Relaxed structures from a DFT study of these cases:
- the reaction Ga* + NH3(g) → Ga(NH3)* at a top Ga atom (originally bonded to 5 F) on amorphous GaF3
- the reaction Ga(NH3)* + 3 F* → Ga vacancy + GaF3(NH3)(g) at a top Ga atom (originally bonded to 5 F) on amorphous GaF3
- the reaction Ga* + 3 F* → Ga vacancy + GaF3(g) at a top Ga atom (originally bonded to 5 F) on amorphous GaF3
- the reaction Ga* + 3 F* + NH3(g) → Ga vacancy + GaF3(NH3)(g) at a top Ga atom (originally bonded to 5 F) on amorphous GaF3
- the vacancy left by removing a top Ga atom (originally bonded to 5 F) and 3 F on amorphous GaF3
- a top Ga atom (originally bonded to 5 F) carrying 1 NH3 on amorphous GaF3

They can include metastable forms and reference structures, such as a clean host or a free molecule. Learned potentials proposed many of the starting structures, and made any amorphous part.

A slab (F72Ga24H3N), relaxed in r2SCAN+rVV10 with the first 37 atoms held:
100
Lattice="11.8 0 0 0 11.8 0 0 0 30" pbc="T T F"
F 5.499 10.3 6
F 2.721 4.565 6.251
F 8.123 4.655 6.911
F 0.906 1.278 6.956
F 5.497 5.391 7.026
F 10.036 0.454 7.3
F 3.39 7.111 7.346
F 7.75 7.463 7.412
Ga 3.699 5.171 7.524
F 10.577 3.028 7.555
Ga 5.578 10.918 7.602
F 7.37 11.511 7.599
F 5.22 0.968 7.843
Ga 7.06 5.948 7.872
F 0.721 6.88 7.936
F 3.733 10.646 8.024
Ga 11.488 1.407 8.189
F 8.195 2.291 8.338
F 4.308 3.477 8.263
Ga 9.163 3.945 8.331
F 10.085 5.64 8.307
F 1.759 9.291 8.547
Ga 8.721 0.465 8.625
Ga 2.305 7.481 8.839
F 2.752 1.047 8.898
F 10.232 8.165 8.928
F 5.935 9.578 8.884
F 2.911 5.622 9.138
F 5.808 6.727 9.138
F 9.158 10.447 9.086
Ga 2.246 11.035 9.052
F 0.512 11.544 9.05
Ga 4.396 1.905 9.258
F 7.716 4.903 9.253
Ga 11.276 6.661 9.362
F 0.51 2.511 9.515
F 10.194 1.097 9.606
F 3.76 8.165 9.832
F 0.274 5.079 9.933
F 9.907 3.651 10.004
F 4.713 0.155 10.175
F 5.959 2.243 10.22
F 1.03 7.473 10.23
Ga 5.64 8.22 10.236
F 7.76 0.463 10.279
F 7.606 8.179 10.325
Ga 9.248 9.06 10.255
F 3.476 2.787 10.638
F 10.062 6.632 10.833
F 2.737 10.658 10.808
Ga 11.535 3.553 10.893
F 10.849 9.086 11.195
F 7.992 3.145 11.378
F 5.72 4.7 11.408
F 5.336 9.652 11.38
F 1.546 1.112 11.563
Ga 7.104 1.499 11.686
F 2.89 5.899 11.712
F 8.715 10.097 11.708
F 1.372 3.77 11.774
F 5.327 7.163 11.775
Ga 4.381 11.207 11.852
F 11.042 2.129 12.02
F 11.17 11.299 12.173
F 6.112 0.047 12.334
Ga 2.68 2.526 12.315
F 10.684 4.529 12.286
F 8.237 5.716 12.331
F 3.811 1.048 12.628
Ga 4.57 5.586 12.59
F 0.12 6.773 12.597
Ga 7.154 4.244 12.66
Ga 10.055 6.251 12.753
F 2.204 8.222 12.832
F 6.178 2.597 12.909
Ga 10.217 9.788 12.936
Ga 0.302 0.869 12.965
F 8.533 1.219 12.963
F 9.497 8.017 13.025
F 3.73 3.857 13.068
Ga 1.841 6.413 13.193
F 3.631 10.303 13.277
F 0.086 9.284 13.742
F 1.486 2.188 13.758
F 6 5.238 13.769
F 1.449 11.458 13.874
F 8.286 3.644 14.007
F 3.635 6.433 13.955
Ga 1.919 9.681 13.961
F 10.881 0.968 14.343
F 1.301 5.188 14.31
F 9.467 10.504 14.327
Ga 9.305 2.078 14.497
F 10.017 5.909 14.492
H 11.56 3.337 14.818
H 10.318 4.38 15.053
N 10.618 3.402 15.202
F 2.31 9.094 15.532
F 8.431 1.467 15.857
H 10.699 3.238 16.203

A slab (F72Ga24H3N), relaxed in r2SCAN+rVV10 with the first 37 atoms held:
100
Lattice="11.8 0 0 0 11.8 0 0 0 30" pbc="T T F"
F 5.499 10.3 6
F 2.721 4.565 6.251
F 8.123 4.655 6.911
F 0.906 1.278 6.956
F 5.497 5.391 7.026
F 10.036 0.454 7.3
F 3.39 7.111 7.346
F 7.75 7.463 7.412
Ga 3.699 5.171 7.524
F 10.577 3.028 7.555
Ga 5.578 10.918 7.602
F 7.37 11.511 7.599
F 5.22 0.968 7.843
Ga 7.06 5.948 7.872
F 0.721 6.88 7.936
F 3.733 10.646 8.024
Ga 11.488 1.407 8.189
F 8.195 2.291 8.338
F 4.308 3.477 8.263
Ga 9.163 3.945 8.331
F 10.085 5.64 8.307
F 1.759 9.291 8.547
Ga 8.721 0.465 8.625
Ga 2.305 7.481 8.839
F 2.752 1.047 8.898
F 10.232 8.165 8.928
F 5.935 9.578 8.884
F 2.911 5.622 9.138
F 5.808 6.727 9.138
F 9.158 10.447 9.086
Ga 2.246 11.035 9.052
F 0.512 11.544 9.05
Ga 4.396 1.905 9.258
F 7.716 4.903 9.253
Ga 11.276 6.661 9.362
F 0.51 2.511 9.515
F 10.194 1.097 9.606
F 3.765 8.15 9.844
F 0.304 5.088 9.871
F 9.916 3.688 10.003
F 4.709 0.169 10.174
F 7.667 0.392 10.192
F 5.977 2.27 10.207
F 1.036 7.485 10.23
Ga 5.647 8.215 10.244
F 7.623 8.21 10.324
Ga 9.275 9.065 10.265
F 3.514 2.789 10.64
F 2.717 10.666 10.816
Ga 11.575 3.596 10.873
F 10.134 6.712 10.924
F 10.881 9.202 11.195
F 5.249 9.631 11.398
F 8.066 3.072 11.46
F 1.567 1.136 11.635
Ga 7.077 1.47 11.589
F 5.968 4.653 11.566
F 1.447 3.82 11.716
F 3.076 5.95 11.762
F 5.486 7.138 11.783
F 8.715 10.067 11.764
Ga 4.32 11.218 11.839
F 11.061 2.15 11.907
F 6.076 0.003 12.305
Ga 2.706 2.577 12.326
F 10.82 4.586 12.267
F 11.165 11.401 12.294
F 3.85 1.091 12.628
F 8.425 5.571 12.607
F 0.294 6.812 12.634
F 8.517 0.896 12.692
Ga 4.779 5.539 12.659
Ga 7.391 4.07 12.916
Ga 10.25 6.267 12.889
Ga 10.243 9.875 12.947
Ga 0.275 1.055 13.042
F 6.24 2.473 12.962
F 3.841 3.853 13.065
F 9.636 8.098 13.146
F 2.272 8.307 13.064
Ga 2.031 6.456 13.237
F 3.58 10.429 13.337
F 1.534 2.297 13.775
F 0.05 9.391 13.846
F 6.157 5.057 13.934
F 3.889 6.485 13.966
F 1.355 11.584 13.991
Ga 1.88 9.821 14.092
F 8.41 3.08 14.154
F 10.769 1.355 14.299
F 9.43 10.843 14.274
F 1.573 5.227 14.358
H 6.273 1.059 14.591
Ga 8.881 1.145 14.559
F 10.266 5.947 14.597
H 6.867 11.325 14.624
N 7.012 0.47 14.965
F 2.321 9.397 15.699
H 6.964 0.468 15.98
F 9.146 1.3 16.285

A slab (F72Ga24H3N), relaxed in r2SCAN+rVV10 with the first 37 atoms held:
100
Lattice="11.8 0 0 0 11.8 0 0 0 30" pbc="T T F"
F 5.499 10.3 6
F 2.721 4.565 6.251
F 8.123 4.655 6.911
F 0.906 1.278 6.956
F 5.497 5.391 7.026
F 10.036 0.454 7.3
F 3.39 7.111 7.346
F 7.75 7.463 7.412
Ga 3.699 5.171 7.524
F 10.577 3.028 7.555
Ga 5.578 10.918 7.602
F 7.37 11.511 7.599
F 5.22 0.968 7.843
Ga 7.06 5.948 7.872
F 0.721 6.88 7.936
F 3.733 10.646 8.024
Ga 11.488 1.407 8.189
F 8.195 2.291 8.338
F 4.308 3.477 8.263
Ga 9.163 3.945 8.331
F 10.085 5.64 8.307
F 1.759 9.291 8.547
Ga 8.721 0.465 8.625
Ga 2.305 7.481 8.839
F 2.752 1.047 8.898
F 10.232 8.165 8.928
F 5.935 9.578 8.884
F 2.911 5.622 9.138
F 5.808 6.727 9.138
F 9.158 10.447 9.086
Ga 2.246 11.035 9.052
F 0.512 11.544 9.05
Ga 4.396 1.905 9.258
F 7.716 4.903 9.253
Ga 11.276 6.661 9.362
F 0.51 2.511 9.515
F 10.194 1.097 9.606
F 3.774 8.148 9.831
F 0.27 5.059 9.918
F 9.911 3.63 10.015
F 4.778 0.189 10.162
F 5.939 2.312 10.214
F 1.005 7.473 10.214
F 7.618 8.122 10.224
Ga 5.653 8.242 10.214
F 7.748 0.498 10.305
Ga 9.215 9.055 10.252
F 3.425 2.835 10.618
F 2.877 10.602 10.71
Ga 11.559 3.545 10.898
F 10.149 6.636 10.89
F 10.716 9.259 11.265
F 7.95 3.179 11.4
F 5.615 4.797 11.441
F 5.336 9.681 11.395
Ga 7.042 1.544 11.687
F 8.457 9.971 11.728
F 1.417 3.807 11.775
F 5.479 7.248 11.771
Ga 4.359 11.209 11.83
F 11.394 1.929 11.858
F 2.872 6.099 11.901
F 1.148 11.337 12.198
F 10.724 4.436 12.312
F 8.298 5.666 12.328
F 2.026 8.574 12.321
F 6.014 0.125 12.39
F 3.615 1.092 12.386
Ga 2.797 2.765 12.374
Ga 7.072 4.32 12.619
F 10.467 11.507 12.648
Ga 4.551 5.82 12.653
Ga 10.149 6.198 12.809
F 0.146 6.828 12.769
F 6.06 2.671 12.855
F 8.368 1.281 13.054
F 9.406 7.907 13.056
Ga 9.842 9.757 13.064
Ga 0.103 0.731 13.23
F 3.772 4.019 13.215
F 3.455 10.518 13.308
F 1.564 1.97 13.534
Ga 1.937 7.012 13.454
Ga 1.586 9.962 13.518
F 11.591 9.383 13.66
F 5.997 5.356 13.778
F 3.866 6.989 13.907
F 8.1 3.679 14.057
F 10.739 1.551 14.434
F 1.687 5.602 14.465
F 10.055 5.726 14.519
F 9.033 10.247 14.528
F 0.983 11.437 14.573
Ga 8.921 2.103 14.706
F 1.908 8.549 14.708
H 9.992 4.297 15.462
F 7.93 1.21 15.811
N 9.783 3.416 15.965
H 10.637 3.066 16.386
H 9.13 3.637 16.711

A slab (F72Ga24H3N), relaxed in r2SCAN+rVV10 with the first 37 atoms held:
100
Lattice="11.8 0 0 0 11.8 0 0 0 30" pbc="T T F"
F 5.499 10.3 6
F 2.721 4.565 6.251
F 8.123 4.655 6.911
F 0.906 1.278 6.956
F 5.497 5.391 7.026
F 10.036 0.454 7.3
F 3.39 7.111 7.346
F 7.75 7.463 7.412
Ga 3.699 5.171 7.524
F 10.577 3.028 7.555
Ga 5.578 10.918 7.602
F 7.37 11.511 7.599
F 5.22 0.968 7.843
Ga 7.06 5.948 7.872
F 0.721 6.88 7.936
F 3.733 10.646 8.024
Ga 11.488 1.407 8.189
F 8.195 2.291 8.338
F 4.308 3.477 8.263
Ga 9.163 3.945 8.331
F 10.085 5.64 8.307
F 1.759 9.291 8.547
Ga 8.721 0.465 8.625
Ga 2.305 7.481 8.839
F 2.752 1.047 8.898
F 10.232 8.165 8.928
F 5.935 9.578 8.884
F 2.911 5.622 9.138
F 5.808 6.727 9.138
F 9.158 10.447 9.086
Ga 2.246 11.035 9.052
F 0.512 11.544 9.05
Ga 4.396 1.905 9.258
F 7.716 4.903 9.253
Ga 11.276 6.661 9.362
F 0.51 2.511 9.515
F 10.194 1.097 9.606
F 3.76 8.164 9.835
F 0.283 5.08 9.904
F 9.912 3.659 9.999
F 4.719 0.171 10.166
F 7.719 0.451 10.241
F 5.963 2.281 10.21
F 1.04 7.474 10.231
Ga 5.637 8.223 10.235
Ga 9.267 9.053 10.247
F 7.615 8.216 10.337
F 3.489 2.788 10.638
F 2.739 10.674 10.814
Ga 11.55 3.565 10.888
F 10.114 6.711 10.884
F 10.926 9.151 11.134
F 8.042 3.117 11.436
F 5.297 9.652 11.382
F 5.848 4.688 11.491
F 1.555 1.125 11.617
Ga 7.066 1.526 11.637
F 2.975 5.933 11.727
F 1.404 3.791 11.753
F 5.397 7.165 11.77
F 8.794 10.07 11.763
Ga 4.375 11.23 11.847
F 11.053 2.129 11.982
F 6.105 0.046 12.296
Ga 2.698 2.559 12.327
F 10.742 4.556 12.256
F 11.181 11.35 12.262
F 8.319 5.744 12.394
F 3.835 1.079 12.624
Ga 4.665 5.582 12.617
F 0.195 6.8 12.623
F 8.537 0.976 12.792
Ga 7.287 4.228 12.796
Ga 10.137 6.221 12.849
F 2.231 8.288 12.918
Ga 10.356 9.759 12.867
Ga 0.297 0.99 13.034
F 6.249 2.563 12.968
F 3.783 3.87 13.066
F 9.623 8.069 13.115
Ga 1.926 6.444 13.205
F 3.639 10.373 13.314
F 1.522 2.242 13.788
F 6.056 5.237 13.839
F 0.105 9.333 13.83
F 3.743 6.502 13.943
F 1.412 11.515 13.94
Ga 1.964 9.76 14.024
F 8.362 3.666 14.111
F 1.452 5.231 14.345
F 9.572 10.629 14.32
F 10.82 1.064 14.382
Ga 8.885 0.589 14.562
F 10.15 5.92 14.566
F 7.315 0.019 15.105
H 8.764 2.843 15.489
F 2.31 9.26 15.635
N 9.008 1.962 15.977
H 9.929 2.072 16.388
H 8.319 1.78 16.699
